Computed values

Within rev-vdW-DF2//r2SCAN+rVV10, the reaction Sn* + 2 BF3(g) → [2 B in Sn's place, with 2 F adsorbed]* + SnF4(g) at a top Sn atom (originally bonded to 5 O) on adsorbate-free rutile-type SnO2(110) (1.29 nm² cell) (remark: not checked against measurements; sensitive to the slab's thickness; the new atom lies far from the old one's site) is found to have a reaction energy of the conversion of 0.84 eV.
Within HSE06-D3(BJ)//r2SCAN+rVV10, the reaction Al* + BBr3(g) → [1 B in Al's place]* + AlBr3(g) at a top Al atom (originally bonded to 3 O) on bare a-Al2O3 slab (1.11 nm² cell) (remark: not checked against measurements; one patch of a glass that a learned potential made) is found to have a reaction energy of the conversion of -1.70 eV.
Within RPBE//r2SCAN+rVV10, the reaction Ga* + NbF5(g) → [1 Nb in Ga's place, with 2 F adsorbed]* + GaF3(g) at a top Ga atom (originally bonded to 3 O) on clean β-Ga2O3(010) (1.37 nm² cell) (remark: not checked against measurements; the surface is metastable, as it has a lower form) is found to have a reaction energy of the conversion of -1.67 eV.
The reaction In* + WCl6(g) → [1 W in In's place, with 3 Cl adsorbed]* + InCl3(g) at a top In atom (originally bonded to 5 O) on bare (111) facet of bixbyite-structured In2O3 (1.78 nm² cell) was studied in RPBE//r2SCAN+rVV10 (remark: not checked against measurements), where its reaction energy of the conversion equals -4.79 eV.
Within HSE06-D3(BJ)//r2SCAN+rVV10, the reaction Zr* + NbCl5(g) → [1 Nb in Zr's place, with 1 Cl adsorbed]* + ZrCl4(g) at a top Zr atom (originally bonded to 6 O) on bare monoclinic ZrO2(-111) (1.33 nm² cell) (remark: not checked against measurements) is found to have a reaction energy of the conversion of -1.18 eV.
Within HSE06-D3(BJ)//r2SCAN+rVV10, the reaction Cu* + WF6(g) → [1 W in Cu's place, with 5 F adsorbed]* + CuF(g) at a top Cu atom (originally bonded to 1 O) on adsorbate-free Cu2O(111) (1.24 nm² cell) (remark: not checked against measurements; another spin state is close in energy; its electronic state is in doubt; the new atom lies far from the old one's site) is found to have a reaction energy of the conversion of 1.99 eV.
Within HSE06-D3(BJ)//r2SCAN+rVV10, the reaction Zn* + HfCl4(g) → [1 Hf in Zn's place, with 2 Cl adsorbed]* + ZnCl2(g) at a top Zn atom (originally bonded to 3 O) on clean (10-10) facet of wurtzite-structure ZnO (1.34 nm² cell) (remark: not checked against measurements) is found to have a reaction energy of the conversion of -3.00 eV.
Within RPBE//r2SCAN+rVV10, the reaction Hf* + 2 Ga(CH3)3(g) → [2 Ga in Hf's place, with 2 CH3 adsorbed]* + Hf(CH3)4(g) at a top Hf atom (originally bonded to 5 O) on bare a-HfO2 slab (1.19 nm² cell) (remark: not checked against measurements; one patch of a glass that a learned potential made; the new atom lies far from the old one's site) is found to have a reaction energy of the conversion of 2.90 eV.
Within RPBE//r2SCAN+rVV10, the reaction Ca* + AlCl3(g) → [1 Al in Ca's place, with 1 Cl adsorbed]* + CaCl2(g) at a top Ca atom (originally bonded to 5 O) on adsorbate-free CaO(100) (1.37 nm² cell) (remark: not checked against measurements) is found to have a reaction energy of the conversion of -1.06 eV.
The reaction Cu* + TiCl4(g) → [1 Ti in Cu's place, with 2 Cl adsorbed]* + CuCl2(g) at a top Cu atom (originally bonded to 3 O) on adsorbate-free CuO(111) (1.39 nm² cell) was studied in rev-vdW-DF2//r2SCAN+rVV10 (remark: not checked against measurements; another spin state is close in energy; its electronic state is in doubt; r2SCAN+rVV10 distorts this crystal's cell), where its reaction energy of the conversion equals -0.56 eV.
Within rev-vdW-DF2//r2SCAN+rVV10, the reaction Mg* + BCl3(g) → [1 B in Mg's place, with 1 Cl adsorbed]* + MgCl2(g) at a top Mg atom (originally bonded to 5 O) on adsorbate-free MgO(100) (1.41 nm² cell) (remark: not checked against measurements) is found to have a reaction energy of the conversion of 0.80 eV.
The reaction Y* + TaCl5(g) → [1 Ta in Y's place, with 2 Cl adsorbed]* + YCl3(g) at a top Y atom (originally bonded to 5 O) on bare (111) facet of bixbyite-structured Y2O3 (1.94 nm² cell) was studied in RPBE//r2SCAN+rVV10 (remark: not checked against measurements), where its reaction energy of the conversion equals -4.27 eV.
Within RPBE//r2SCAN+rVV10, the reaction Co* + AlCl3(g) → [1 Al in Co's place, with 1 Cl adsorbed]* + CoCl2(g) at a top Co atom (originally bonded to 5 O) on bare CoO(100) (1.42 nm² cell) (remark: not checked against measurements) is found to have a reaction energy of the conversion of -1.07 eV.
The reaction Ti* + SiF4(g) → [1 Si in Ti's place]* + TiF4(g) at a top Ti atom (originally bonded to 5 O) on bare anatase TiO2(101) (1.55 nm² cell) was studied in rev-vdW-DF2//r2SCAN+rVV10 (remark: not checked against measurements), where its reaction energy of the conversion equals 1.02 eV.
The reaction Si* + HfCl4(g) → [1 Hf in Si's place]* + SiCl4(g) at a top Si atom (originally bonded to 4 O) on amorphous SiO2 with 1.4 free OH per nm² (1.45 nm² cell) was studied in HSE06-D3(BJ)//r2SCAN+rVV10 (remark: not checked against measurements; one patch of a glass that a learned potential made; the site is in a strained three-membered ring; the surface is metastable, as it has a lower form), where its reaction energy of the conversion equals 0.74 eV.
Within HSE06-D3(BJ)//r2SCAN+rVV10, the reaction Fe* + TiCl4(g) → [1 Ti in Fe's place, with 1 Cl adsorbed]* + FeCl3(g) at a top Fe atom (originally bonded to 5 O) on unmodified α-Fe2O3(01-12) surface (1.35 nm² cell) (remark: not checked against measurements) is found to have a reaction energy of the conversion of -1.23 eV.
Within r2SCAN+rVV10, the reaction Ni* + BF3(g) → [1 B in Ni's place, with 1 F adsorbed]* + NiF2(g) at a top Ni atom (originally bonded to 5 O) on adsorbate-free NiO(100) (1.38 nm² cell) (remark: not checked against measurements) is found to have a reaction energy of the conversion of 3.15 eV.
The reaction Cr* + AlCl3(g) → [1 Al in Cr's place]* + CrCl3(g) at a top Cr atom (originally bonded to 5 O) on adsorbate-free Cr2O3(01-12) (1.32 nm² cell) was studied in ωB97M-V//r2SCAN+rVV10 (remark: not checked against measurements), where its reaction energy of the conversion equals 0.29 eV.
The reaction La* + SiCl4(g) → [1 Si in La's place, with 1 Cl adsorbed]* + LaCl3(g) at a top La atom (originally bonded to 6 O) on bare h-La2O3(0001) slab (1.20 nm² cell) was studied in rev-vdW-DF2//r2SCAN+rVV10 (remark: not checked against measurements), where its reaction energy of the conversion equals -1.03 eV.